Simulation summary

We ran r2SCAN on Zr(Zn) in zinc-blende ZnS and found that its nearest-neighbor Zr-S distance (charge state +1) is 2.49 Å, its zirconium displacement from the lattice site in the +1 charge state is 0.06 Å, its nearest-neighbor Zr-S distance (charge state 0) is 2.50 Å and its zirconium displacement from the lattice site in the 0 charge state is 0.01 Å.